First-principles data

We ran PET-MAD-S 1.6 (machine-learned potential) on Sn2Te5 in C2/m and found that its atomic volume is 36.5 Å³ per atom.